Simulation summary

- YAu3P2 (Cm): r2SCAN+rVV10 mean atomic volume 21.3 A^3/atom
- Nb8C (Pmn2_1): r²SCAN density 8.32 g cm⁻³, signed distance to the hull of all other phases (positive above) 29 meV/atom, cohesive energy E_c 6.73 eV atom⁻¹, DOS at E_F 1.10 per eV per atom
- CrNbO5 (P21): r2SCAN+U+rVV10 density 4.61 g cm⁻³, signed distance to the hull of all other phases (positive above) 123 meV/atom
- MgZrAs2Se6 (Pc): r2SCAN+rVV10 heat of formation -0.80 eV atom⁻¹
- TiNi2As2 (P-3m1): r2SCAN+rVV10 mean atomic volume 14.8 A^3/atom
- C5H4O3N2S2 (P-1): r2SCAN+rVV10 density 1.99 g cm⁻³, signed distance to the hull of all other phases (positive above) 160 meV/atom, cohesive energy E_c 4.92 eV atom⁻¹
- MnRuF5 (P-1): r2SCAN+U density 4.38 g cm⁻³
- LuIrO4 (C2/m): r²SCAN magnetization M 0.00 μ_B/atom
- B6As (Cmcm): r²SCAN density 3.58 g cm⁻³, signed distance to the hull of all other phases (positive above) 15 meV/atom, cohesive energy E_c 5.91 eV atom⁻¹; vs lab value: B6As (boron carbide type, rhombohedral, R-3m): density = 3.583 g/cm³ (300 K, X-ray)
- Ni2In2O5 (C2/c): r2SCAN+U mean atomic volume 11.6 A^3/atom
- Nb12Mn12Ge3Si5B4 (P-6): r²SCAN heat of formation -0.50 eV atom⁻¹
- GaSn3As5 (P3m1): r2SCAN+rVV10 magnetization M 0.00 μ_B/atom
- Zr2O (Amm2), no spin: r²SCAN calculated energy gap 0.00 eV
- DyV8O12 (Imm2): r2SCAN+U density 5.36 g cm⁻³, signed distance to the hull of all other phases (positive above) 34 meV/atom
- GeTa2Te6 (P-1): r2SCAN+rVV10 mean atomic volume 29.1 A^3/atom
- YNbPd2Se5 (Pmm2): r2SCAN+rVV10 heat of formation -1.01 eV atom⁻¹
- Y2Co2O7 (Fd-3m): r2SCAN+U magnetization M 0.00 μ_B/atom
- Y4Ge (I4_1/amd): r²SCAN heat of formation -0.32 eV atom⁻¹
- KNiAl2(PO4)3·2H2O (C2/c): r2SCAN+U (remark: the magnetic order is undecided) maximum atomic magnetic moment μ_max 1.73 μ_B, μ_0M_s 0.09 T, energy of the lowest non-ferromagnetic order relative to the ferromagnetic state 0.0 meV per magnetic atom
- BaP3 (C2/m): r²SCAN mean atomic volume 26.7 A^3/atom
- HgZn4Se5(301) (P2_1): r2SCAN+rVV10 surface energy γ 0.45 J/m^2
- LiZnCo4Mo2N8 (P-42m), double counting: fixed, bands: r2scan, kelvin: 600: r2SCAN+DMFT at 600 K with a fixed double counting, paramagnetic E_g (DMFT, paramagnetic) 0.0 eV, largest long-lived local moment along one axis in paramagnetic DMFT 1.21 μ_B, largest DMFT instantaneous on-site magnetic moment (z component) 1.90 μ_B
- Mn2Hf3MoN3 (P4/mmm): r²SCAN heat of formation -1.21 eV atom⁻¹
- Ga8Si (P21/c): r²SCAN density 5.58 g cm⁻³, signed distance to the hull of all other phases (positive above) 39 meV/atom, cohesive energy E_c 3.00 eV atom⁻¹, DOS at E_F 0.17 per eV per atom